Computed values

Crystal & System & Functional & Remark & Energy relative to 0.75 perovskite BaTiO3 + 0.375 rutile TiO2 [meV per formula unit] \\
\hline
BaTiO$_3$ perovskite (1 Ti_Ba + 1 Ba vacancy per 8 f.u.) & lowest-energy configuration found, zero stress & HSE06 on r2SCAN+rVV10 geometries & not checked against measurements & 307.9 \\